Task: estimate the HISS result for C1 N1 Nb1 Ti1 (space group P2/m, monoclinic).
Answer: density of states within about 0.2 eV of the Fermi level 0.255 states/eV per atom

Task: estimate the HSE06+D3(BJ) result for ZrTe2 (space group R-3m) (+1% biaxial strain in the (0001) plane).
Answer: density of states within about 0.2 eV of the Fermi level 0.185 states/eV per atom, mean Fermi velocity 5.511 10⁵ m/s, energy relative to the unstrained cell 1.477 meV/atom and mean in-plane stress, positive in tension 0.920 GPa

Task: estimate the GGA-PBEsol result for Mn3 Ti1 V2 (space group P4/mmm, tetragonal).
Answer: density of states within about 0.2 eV of the Fermi level 0.596 states/eV per atom, spin polarisation near the Fermi level -16.26 %, shear modulus (Hill average) 105.1 GPa, Young's modulus (Hill average) 274.2 GPa, elastic constant C11 460.4 GPa and elastic constant C12 127.2 GPa

Task: estimate the r²SCAN result for Au2 Ni1 Sc3 (space group P4/mmm, tetragonal).
Answer: density of states within about 0.2 eV of the Fermi level 0.656 states/eV per atom, Drude plasma energy (mean over directions) 5.602 eV, Drude plasma energy (in the basal plane) 6.003 eV, Drude plasma energy (along c) 4.699 eV, resistivity times mean free path, ρλ (mean over directions) 9.663 10⁻¹⁶ Ω m² and resistivity times mean free path, ρλ (in the basal plane) 8.711 10⁻¹⁶ Ω m²